{"formula": "NaHf2N3", "sg": "P-3m1", "xc": "LDA", "CBM effective mass [mₑ]": 0.59}
{"formula": "CdZn4SeTe4", "sg": "Imm2, orthorhombic", "xc": "PBEsol", "CBM effective mass [mₑ]": 0.08}
{"formula": "Sr2In2O2S3", "sg": "C2/m, monoclinic", "xc": "r²SCAN", "CBM effective mass [mₑ]": 0.27}
{"formula": "Fr2HfF6", "sg": "P-3m1", "xc": "r²SCAN", "CBM effective mass [mₑ]": 0.44}